First-principles data

1. hexagonal Hg3AsS4Cl [P6_3mc, no. 186]: DFT (PBEsol) energy of formation -0.27 eV per atom
2. orthorhombic CoP [Pnma, no. 62]: r2SCAN+rVV10 energy of formation -0.53 eV per atom [measured: formation enthalpy -30 kcal/mol, or -0.65 eV/atom (orthorhombic, 298 K)]
3. CaTa4O11 [P6322]: DFT-LDA energy of formation -3.30 eV per atom
4. modified-fluorite RuO2: optB88-vdW energy of formation -1.23 eV per atom [measured: RuO2 (P42/mnm): formation enthalpy -304.6 kJ/mol, or -1.0523 eV/atom (298 K)]
5. Pb5Ge3O11 [P3]: DFT (PBE) energy of formation -1.41 eV per atom
6. scheelite-type BaMoO4 [I41/a]: DFT (PBE) energy of formation -2.58 eV per atom [measured: formation enthalpy -2.604 eV/atom (298 K)]
7. A15 Nb3Ir: r2SCAN0 energy of formation -0.64 eV per atom
8. rock-salt HfC [Fm-3m]: HSE06 hybrid DFT energy of formation -1.03 eV per atom [measured: formation enthalpy -1.192 eV/atom (298 K)]